DFT results

With hybrid DFT (HSE06), we obtain for a Co atom occupying an Al lattice site in 2H-CuAlO₂ (on 1 of 8 sublattice sites) a calculated widest gap near the Fermi level of 2.753 eV and a calculated gap between filled and empty levels of 2.753 eV. With PET-OMat-S (machine-learned potential), we obtain for MgAg2In (Fm-3m) a volume of 19.2 Å³ per atom. Calculations on neutral Ir on the Y site (6-fold site) in Y₅Ir₃ (Cc, no. 9) (simulation box of 32 atoms) with DFT (r2SCAN) yield a mean outward shift of the defect site's first shell of neighbours of 0.028 Å and a largest shift of a host atom of 0.633 Å. Calculations on the Mg₂BiN(112̄0) surface (R3̄m, no. 166) (slab thickness = 6.6 Å) with DFT (r2SCAN) yield an electron affinity of 3.60 eV. With HSE06+D3, we obtain for a two-dimensional (2D) nanosheet of ZrPtSSe₃ (Cm, no. 8) (layer count 1) a mean electron effective mass of 0.38 electron masses. Calculations on the ordered Mg₀.₅Cd₀.₅Se₀.₅Te₀.₅(010) surface (Cc, no. 9) (slab thickness = 13.2 Å) with hybrid DFT (HSE06) yield a calculated band gap of 2.68 eV. With r2SCAN+D3(BJ)-ATM, we obtain for Cd₂HgSe₂Te (Cm, no. 8) a formation energy of -0.51 eV per atom. Calculations on the (11-20) surface of MnCu3Al6 (P3m1) (4.1 Å film) with DFT (r2SCAN) yield a spin polarisation near the Fermi level of -19.33 % and a largest spin moment on one atom of 3.946 μB. With HSE12s, we obtain for the NiAs-type MgTe(112̄0) surface (P6₃/mmc, no. 194) (slab thickness = 8.4 Å) an ionization potential of 6.33 eV. With SCAN+rVV10, we obtain for ordered In₀.₂₅Ga₀.₂₅Al₀.₅N (Amm2, no. 38) a calculated widest gap near the Fermi level of 2.049 eV and a calculated gap between filled and empty levels of 2.049 eV. With DFT (r2SCAN), we obtain for a neutral Ni-on-Pd antisite in FePtPdNi (I-4m2) (32-atom cell) a mean outward shift of the defect site's first shell of neighbours of -0.049 Å and a largest shift of a host atom of 0.059 Å. With hybrid DFT (HSE06), we obtain for the ordered Mg₀.₂Cd₀.₂Zn₀.₆Te(010) surface (Imm2, no. 44) (slab thickness = 8.8 Å) an ionization potential of 5.87 eV. Calculations on a neutral B vacancy defect (next to 2 N) in B₃NPAs (Cm, no. 8) (24-site supercell, all Δμ = 0 relative to the elemental phases) with OFR2 (remark: doubtful: it includes the strain energy of another functional's geometry) yield a formation energy of 1.88 eV. With PBEsol+DMFT, we obtain for NiTi2O5 (Cmcm) a largest lasting moment of a d shell in the paramagnet of 1.852 μB and a largest instantaneous moment of a d shell of 1.897 μB. Calculations on Ta₅Nb₆Pd (Immm, no. 71) with DFT-PBEsol yield a volume of 17.3 Å³ per atom. Calculations on the BeCdSe₂(100) surface (Pna2₁, no. 33) (slab thickness = 13.5 Å) with HISS yield an ionization potential of 6.71 eV. Calculations on the (110) surface of MgNbCo2 (P4/mmm) (6.4 Å film) with hybrid DFT (HSE06) (remark: doubtful: it includes the strain energy of another functional's geometry) yield a surface energy of 2.04 J/m². With PET-MAD-S 1.6+D3(BJ) (machine-learned potential), we obtain for the (100) surface of BaS3 (Aea2) (3.4 Å film) a surface energy of 0.41 J/m². Calculations on Hf substituting for Ta (site 3 of 3) in ZrTa5Al2C4 (P-3m1) (1 in 20) with hybrid DFT (HSE06) yield a substitution energy of -0.53 eV. With SevenNet-l3i5 (machine-learned potential), we obtain for Mg₂Sc₂Pd (I4/mmm, no. 139) a lowest optical phonon at the zone centre (negative if imaginary) of 80.42 cm⁻¹. With DFT (LDA), we obtain for ordered TaPtAl₀.₇₅In₀.₂₅ (P4̄3m, no. 215) (remark: doubtful: it includes the strain energy of another functional's geometry) a formation energy of -0.59 eV per atom. With hybrid DFT (HSE06), we obtain for the (100) surface of LaPdSn2 (Cmcm) (11.2 Å film) (remark: doubtful: it includes the strain energy of another functional's geometry) a surface energy of 1.01 J/m². With HISS, we obtain for Ni3C (P6322) a density of states within about 0.2 eV of the Fermi level of 0.350 states/eV per atom. With hybrid DFT (HSE06), we obtain for a S atom occupying a P lattice site in Li₂SrAg₂P₂ (R3̄m, no. 166) (on 1 of 8 sublattice sites) a density of states within about 0.4 eV of the Fermi level of 0.122 states/eV per atom. Calculations on Hg2SnGeP4 (I-4) with MACE-MPA-0+D3(BJ) (machine-learned potential) yield a shear modulus (Hill average) of 22.28 GPa, a Young's modulus (Hill average) of 60.94 GPa, an elastic constant C11 of 97.94 GPa, an elastic constant C12 of 68.62 GPa, an elastic constant C13 of 65.69 GPa and an elastic constant C33 of 95.38 GPa. Calculations on a neutral O vacancy defect (site 4 of 6) in ordered Mg₁.₅Cd₀.₅SnO₃ (Pm, no. 6) (24-site supercell, all Δμ = 0 relative to the elemental phases) with rVV10 yield a formation energy of 5.07 eV. With MS-B86bl, we obtain for a Mn atom occupying an Ir lattice site in Mg₂IrAl₃ (R3̄m, no. 166) (on 1 of 8 sublattice sites) a density of states within about 0.4 eV of the Fermi level of 0.367 states/eV per atom, a spin polarisation near the Fermi level of -1.72 %, a net spin moment of the cell of 2.79 μB and a largest spin moment on one atom of 2.993 μB. Calculations on the (100) surface of LaCoGeN (P4/nmm) (3.8 Å film) with DFT-PBEsol yield a density of states within about 0.2 eV of the Fermi level of 0.605 states/eV per atom, a spin polarisation near the Fermi level of -40.89 % and a largest spin moment on one atom of 0.892 μB. With hybrid DFT (HSE06), we obtain for Ti₂RhPtCuAgAl₂ (I4̄, no. 82) a formation energy of -0.70 eV per atom. Calculations on a Ge atom occupying a Sn lattice site (4-fold site) in BaIr₂Sn₂ (Cmme, no. 67) (on 1 of 12 sublattice sites) with DFT-PBEsol yield a substitution energy of -0.02 eV. With hybrid DFT (HSE06), we obtain for Au₉Sn (C2/m, no. 12) (remark: doubtful: it includes the strain energy of another functional's geometry) a formation energy of -0.01 eV per atom. Calculations on neutral Nb on the Sn site in K₂NbSnO₆ (Fm3̄m, no. 225) (simulation box of 40 atoms) with hybrid DFT (HSE06) yield a density of states within about 0.4 eV of the Fermi level of 0.353 states/eV per atom.